First-principles data

Crystal & Symmetry & Method & Intensity reflection coefficient at 450 nm [%] & Intensity reflection coefficient at 550 nm [%] & Intensity reflection coefficient at 633 nm [%] & Intensity reflection coefficient at 650 nm [%] \\
\hline
Ni2B & Fm-3m & DFT (r2SCAN) & 45 & 56 & 66 & 66 \\
LaC & C2/m & DFT (r2SCAN) & 42 & 44 & 44 & 46 \\